First-principles data

- anatase TiO$_{2}$ (I4$_{1}$/amd), pair made of an oxygen vacancy defect and titanium-site yttrium (VO–YTi): HSE06 (remark: the host may rearrange around Y_Ti(+1)) E$_{bind}$ (Fermi level at the host's own trapped hole's level, isolated defects minus complex) -0.43 eV
- Bi2GeS4 (Pnma), (011) surface, ending in S over BiS, from the bulk band edges: r²SCAN+rVV10 electron affinity χ 4.26 eV